DFT results

At the HSE06 level, AgCoF4(010) surface (space group Cmmm) (3.6 Å thick layer) (remark: not the ground state) shows a calculated band gap of 2.80 eV.
At the HISS+SOC level, BaPd2Sn2(100) surface (space group P4/nmm) (4.7 Å thick layer) shows a density of states within about 0.2 eV of the Fermi level of 0.498 states/eV per atom.
According to MS1, a Ga substitutional on Sn (Ga_{Sn}) in a sheet of HfMoSn2Se8 (1/6 substitution) (remark: doubtful: it includes the strain energy of another functional's geometry) has a substitution energy of -0.01 eV.
At the HSE06@PBE level, the (100) surface of Ga5PAs4 (space group Imm2) (7.9 Å film) shows a calculated band gap of 1.70 eV. In the lab, GaP0.2As0.8 (alloy, F-43m) shows a band gap of 1.67 eV (polycrystal, 1e+17 carriers per cm³, 300 K, direct, electroreflectance).
According to r2SCAN, a neutral Ba vacancy (10-fold site) in Ba2ZnS3 (space group Pnma) (48-atom cell) has a mean outward shift of the defect site's first shell of neighbours of 0.018 Å and a largest shift of a host atom of 0.170 Å.
At the N12 level, VNbO4(110) surface (space group C2/m) (3.7 Å thick layer) shows a largest spin moment on one atom of 1.764 μB.
At the PBEsol level, the (100) surface of La4RuIr (space group Cmmm) (9.4 Å film) shows a work function of 2.65 eV.
At the vdW-DF level, a neutral vacant Ge site (Va_{Ge}) (site 3 of 4) in SnGe6Si (space group Amm2) (32-atom cell, chemical potentials of the pure elements) (remark: doubtful: it includes the strain energy of another functional's geometry) shows a formation energy of 1.80 eV.